At the r²SCAN+U level, V2SiO4 (space group Pnma) (remark: without LO-TO splitting) shows a maximum zone-center phonon frequency (no LO-TO splitting) of 965 1/cm.
At the r²SCAN+rVV10 level, Bi₂OSe₂ (space group Cmc2₁) (remark: without LO-TO splitting) shows a maximum zone-center phonon frequency (no LO-TO splitting) of 464 1/cm.